NiAs-type niobium(II) sulfide (P6_3/mmc), (20-21) surface plane by DFT (r2SCAN) => surface energy σ 0.97 J m-2
Th5Pb4 (P6_3/mcm), (30-34) surface plane by DFT (r2SCAN) => surface energy σ 1.12 J m-2
tetragonal tungsten silicide, (103) surface plane by DFT (PBEsol) => surface energy σ 2.67 J m-2
CaCu5-type YFe5 (P6/mmm), (0001) surface by DFT (r2SCAN) => surface energy σ 2.09 J m-2
BaYFe2O5 (Pmma), (201) surface plane by DFT (r2SCAN) => surface energy σ 0.90 J m-2
Mg4CdTl3 (P4/mmm), (110) surface plane by DFT (r2SCAN) => surface energy σ 0.48 J m-2
Pd5HgSb (P4/mmm), (001) surface plane by DFT (r2SCAN) => surface energy σ 1.21 J m-2
Mg3CuAu4 (P4/mmm), (104) surface plane by DFT (r2SCAN) => surface energy σ 0.99 J m-2
La2Zn2O5 (C2/c), (021) surface plane by DFT (r2SCAN) => surface energy σ 0.87 J m-2
LiMg2InTe4 (I-42m), (101) surface by DFT (r2SCAN) => surface energy σ 0.42 J m-2
Zr2WO6 (C2/m), (111) surface plane by r²SCAN+U+rVV10 => surface energy σ 1.26 J m-2
YMg10Ag2 (Fmmm), (111) surface plane by DFT (r2SCAN) => surface energy σ 0.91 J m-2
Ag16Sn7WTe8S16 (Fmm2), (101) surface plane by DFT (r2SCAN) (remark: may be polar) => surface energy σ 0.29 J m-2
InAl4Sb5 (Imm2), (110) surface plane by r²SCAN+rVV10 => surface energy σ 0.84 J m-2
antifluorite dimagnesium germanide, (331) surface plane by r²SCAN+rVV10 => surface energy σ 0.94 J m-2
calcium metaborate(I), (102) surface plane by DFT (r2SCAN) => surface energy σ 0.59 J m-2